Calculated properties

[r2SCAN+rVV10] H2Se adsorbed on Si(100)-(2×1), with one Cl on each dimer atom, coverage 0.85 per nm², intact: d_min(H_ads···Cl_surf), nonbonded = 3.04 Å, largest change in d(Se–H) from the free to the adsorbed molecule = 0.001 Å
[r2SCAN+rVV10] C2H6 adsorbed on Si0.5Ge0.5(100)-(2×1), with one Cl on each dimer atom, coverage 0.82 per nm², intact (remark: one random arrangement of the alloy): d_min(H_ads···Cl_surf), nonbonded = 3.12 Å, largest change in d(C–H) from the free to the adsorbed molecule = 0.002 Å, largest adsorption-induced change in C-C bond length = 0.000 Å